Simulation summary

crystal & system & functional & remark & result \\
\hline
fluorinated monoclinic HfO$_{2}$($\bar{1}$11) surface with 18.3 F atoms per nm² & recoil ejection of O from the surface, outward normal impulse on the oxygen atom, bound to the surface via 4 hafnium neighbors and recessed 2.94 Å from the highest atom, 1.31 nm² simulation cell at 0 K & PBEsol on r²SCAN geometries & not checked against measurements & energy to remove a neutral O atom to infinity without relaxation 9.84 eV \\
pristine Si(100) in the p(2×2) buckled-dimer reconstruction after an uptake of 6.8 HBr nm⁻² & recoil ejection of SiBr3(SiH) from the surface, SiBr$_{3}$(SiH) with 2 Si-Si bonds to the surface given a translational kick straight out along the normal, its Si starting 3.10 Å under the highest atom, in a 1.18 nm² cell at 0 K & PBEsol on r²SCAN geometries & the same calculation in r2SCAN missed its lab check on differences between elements' cohesive energies & energy cost of removing a neutral SiBr$_{3}$(SiH) group with both fragment and surface held rigid 4.33 eV \\
Si0.5Ge0.5(100)-(2×1), with one H on each dimer atom, then modified (added O: 0.8 per nm²) & recoil ejection of SiO from the surface, kick along the outward normal to the group SiO as a whole with ligands that it shared with its neighbours, which has 3 Si-Ge and 1 O-Si bonds to the surface and whose Si lies 2.83 Å below the highest atom, 1.22 nm² cell at 0 K & PBEsol on r²SCAN geometries & not checked against measurements & energy cost of removing a neutral SiO group with both fragment and surface held rigid 7.10 eV \\
initially bare Mo(100), then modified (added F: 2.5 per nm²) & recoil ejection of Mo from the surface, kick along the outward normal to the Mo atom, which has 9 Mo-Mo and 1 Mo-F bonds to the surface and lies 1.70 Å below the highest atom, 0.79 nm² cell at 0 K & PBEsol on r²SCAN geometries & the same calculation in r2SCAN missed its lab check on differences between elements' cohesive energies & energy to remove a neutral Mo atom to infinity without relaxation 8.71 eV \\
fluorinated monoclinic ZrO$_{2}$($\bar{1}$11) surface with 18.0 F atoms per nm² & recoil ejection of F from the surface, outward normal impulse on the fluorine atom, bound to the surface via 2 zirconium neighbors and recessed 0.86 Å from the highest atom, 1.33 nm² simulation cell at 0 K & r2SCAN & not checked against measurements & energy to remove a neutral F atom to infinity without relaxation 6.88 eV \\
rearranged form of amorphous InGaZnO4 with OH, then modified (added HCl: 6.9 per nm²) & recoil ejection of ZnCl2 from the surface, kick along the outward normal to the group ZnCl2 as a whole, which has 2 Zn-Cl bonds to the surface and whose Zn lies 2.13 Å below the highest atom, 1.16 nm² cell at 0 K & HSE06 on r²SCAN geometries & not checked against measurements; a learned potential made the glass & energy cost of removing a neutral ZnCl$_{2}$ group with both fragment and surface held rigid 2.83 eV \\
initially clean TiN(100) with 22.4 H atoms added per nm² & recoil ejection of NH3 from the surface, surface-normal impulse toward the vacuum on all of NH$_{3}$, linked to the slab by 1 N–Ti bond, its N located 0.64 Å below the uppermost atom, 0.71 nm² cell at 0 K & r²SCAN+rVV10 on r²SCAN geometries & not checked against measurements & energy cost of removing a neutral NH$_{3}$ group with both fragment and surface held rigid 1.32 eV \\
NH$_{2}$/H-terminated AlN(10$\bar{1}$0) surface, with one NH$_{2}$ atop every topmost Al and one H atop every topmost N & recoil ejection of H from the surface, hydrogen at the very top of the slab, attached through 1 H–N bond, recoiling perpendicularly outward, 0 K, 0.93 nm² cell & r2SCAN & not checked against measurements & energy to remove a neutral H atom to infinity without relaxation 4.99 eV \\
GaN(0001) covered with ¾ Cl per top-layer Ga & recoil ejection of N from the surface, outward normal impulse on the nitrogen atom, bound to the surface via 4 gallium neighbors and recessed 2.76 Å from the highest atom, 1.05 nm² simulation cell at 0 K & r²SCAN+rVV10 on r²SCAN geometries & not checked against measurements & energy to remove a neutral N atom to infinity without relaxation 8.80 eV \\